Computed values

r²SCAN-D4//ωB97X-D3(BJ) gives the electron-impact fragmentation of BCl(NH2)2 gas into the cation B(NH2)2⁺ and the atomic anion Cl⁻ (remark: not checked against measurements) a 0 K thermochemical threshold energy of 7.55 eV.